amorphous In-Ga-Zn oxide (In:Ga:Zn = 2:3:1), In atom (with a share of the trapped electrons; neighbours O at 2.17, 2.21, 2.23 and 2.28 Å; nearest metal In at 2.85 Å; 1.71 Å from the defect) at an O vacancy (charge 0; the missing O was bonded to 3 In and 1 Ga; nearest metals In at 1.7 Å, In at 2.3 Å, Ga at 2.5 Å, Ga at 2.8 Å and In at 2.8 Å)
functional: r2SCAN
remark: not checked against measurements; a learned potential made the glass; with the core hole its sign may differ
initial-state In 1s binding-energy shift (relative to its element's mean in the defect-free film): 0.29 eV
initial-state In 1s binding-energy shift (relative to the same atom without the defect): 0.20 eV

H-terminated 4H-SiC(0001) (one H per top Si) with 1.0 H per nm² replaced by I, 0.98 nm² cell
functional: r²SCAN+rVV10
remark: on the hexagonally stacked one of this polytype's two terraces
mean Bader charge before the modification (surface Si bonded to 1 I of the added atoms): 2.87 e
mean Bader charge after the modification (surface Si bonded to 1 I of the added atoms): 2.73 e
mean length of the intact back bonds to C before the modification (surface Si bonded to 1 I of the added atoms): 1.879 Å
mean length of the intact back bonds to C after the modification (surface Si bonded to 1 I of the added atoms): 1.873 Å

Si(111), with one H on each top Si atom, then modified (added HCl: 5.2 per nm²), recoil ejection of SiHCl2 from the surface, kick along the outward normal to the group SiHCl2 as a whole, which has 1 Si-Si bond to the surface and whose Si lies 2.82 Å below the highest atom, 1.15 nm² cell at 0 K
functional: r²SCAN+rVV10 on r²SCAN geometries
remark: the same calculation in r2SCAN missed its lab check on differences between elements' cohesive energies
frozen-atom removal energy (to take neutral SiHCl2 far away with every atom frozen): 3.24 eV

α-cristobalite SiO2(101) surface with 4.9 single silanol groups per nm², band of the skeletal bend at CH bonded to two C and O (mixed with the skeletal bend at Al bonded to C and three O; rock of CH3 bonded to C; one mode per cell) at the reacting site after the step O-SiMe3* + AlMe2(OiPr) → O-AlMe(OiPr)* + SiMe4 (earlier: SiMe3(NMe2) binds at O-H and loses NMe2 as HNMe2), 1.6 nm² cell
functional: r²SCAN+rVV10
remark: the product may have lower forms
share of the named motion in the band: 38 %

monoclinic HfO2, defect pair of an indium-for-hafnium substitution and an indium-for-hafnium substitution (In_Hf–In_Hf), charge -1, spin 1/2, about C1 symmetry, nucleus: O with 2 Hf at 2.01 to 2.13 Å and 1 In at 2.11 Å, 2.78 Å from the atom with the most spin
functional: HSE06
remark: this charge is never the stable one
principal ¹⁷O hyperfine value (smallest in size): -2.08 MHz
principal ¹⁷O hyperfine value (middle in size): -2.34 MHz
principal ¹⁷O hyperfine value (largest in size): -24.6 MHz
core-polarization part of the isotropic ¹⁷O hyperfine coupling: 6.06 MHz

homogeneous gas-phase protolytic reaction between WCl5 and HBr producing WBrCl4 and HCl
functional: ωB97M-V//ωB97X-D3(BJ)
Eckart tunneling factor at the highest transition state (100 °C): 1.3
Eckart tunneling factor at the highest transition state (200 °C): 1.2
Eckart tunneling factor at the highest transition state (300 °C): 1.1
Eckart tunneling factor at the highest transition state (400 °C): 1.1

Ir(111), with a quarter layer of O in fcc hollows (2×2), band of the C-H stretch of CH bonded to two C and Ir (the lower in wavenumber of 2 such; one mode per cell) at the reacting site after the step RuCp2 → Ru(C5H5)* + C5H5*, 1.0 nm² cell
functional: r²SCAN+rVV10
remark: such values missed their lab check in r2SCAN+rVV10; the product may have lower forms
harmonic wavenumber: 3123 cm-1
anharmonic wavenumber (Morse estimate): 2992 cm-1
harmonic wavenumber with D in place of H: 2302 cm-1

gas-phase ligand redistribution reaction SiH(CH3)2(N(CH3)2) + AlH3 → SiH2(CH3)(N(CH3)2) + AlH2(CH3)
functional: r²SCAN-D4//ωB97X-D3(BJ)
remark: not checked against measurements
reaction enthalpy at 298 K: 1.2 kJ/mol